r2SCAN+rVV10 predicts that C14H14N4O7 in P21 has a mean electron effective mass of 4.50 electron masses.
HSE06 gives C5H3CuN5O2 in C2/c a theoretical least direct gap of 2.96 eV.
r2SCAN+rVV10 predicts that K3Sc2VSe6 in C2/m has a net magnetic moment of 0.0 μB per atom.
r2SCAN gives Zr5NbFe4 in P4/mmm a mean Bader charge (Zr) of 1.13 e, a mean Bader charge (Nb) of -0.68 e and a mean Bader charge (Fe) of -1.25 e.
r2SCAN gives Cr2CoIr in P4/mmm a volume of 13 Å³ per atom.
r2SCAN predicts that Cu13TiSb3S16 in P-43n has a nearest neighbours (Cu–S) of 2.28 Å, a nearest neighbours (Ti–S) of 2.29 Å and a nearest neighbours (Sb–S) of 2.43 Å.
r2SCAN predicts that In3Ga9Sn2 in Immm has a colour CIELAB (L*) of 94, a colour CIELAB (a*) of 0.00, a colour CIELAB (b*) of 0.00 and a colour CIELAB (C*) of 0.00.
r2SCAN gives Mg6Pd5As in Immm a field gradient Vzz (As) of -5.93 ×10²¹ V/m², a field gradient's asymmetry (As) of 0.78, a quadrupole coupling size (As) of 44.6 MHz and a highest NQR line (As) of 24.4 MHz.